Simulation summary

DFT (PBEsol) run on Mg2GeSi2O8 in C2/m, #12 (remark: doubtful) finished: hole mass (harmonic mean over directions) = 5.994 m_e
rVV10 run on vanadium diselenide in Cmce, #64, two-dimensional crystal, 1L finished: ionization potential = 5.69 eV